DFT results

When rhombohedral La2RhPt6B [R-3m, no. 166] is calculated with r2SCAN, the electronic DOS at the Fermi energy is 0.60 per eV per atom.